Simulation summary

Task: estimate the r2SCAN result for h-C3Fe7.
Answer: mean Bader charge (Fe) 0.54 e and mean Bader charge (C) -1.26 e

Task: estimate the r²SCAN+rVV10 result for Ba2Bi2Mn2O [P63/mmc].
Answer: largest spin moment within a sphere 3.66 μB and best other order less best altermagnet -30 meV per magnetic atom